Calculated properties

Crystal	Symmetry	Case	Method	Result
CdO (cadmium oxide)	#225	Br at the O position, 1/16 substitution	rSCAN	average DOS within approximately ±0.4 eV of the Fermi level 0.038 states/eV per atom
Sn3TiS4Se4	#6	-	HISS	calculated largest spacing between adjacent energy levels near the Fermi level 0.504 eV; calculated energy gap between occupied and unoccupied states 0.504 eV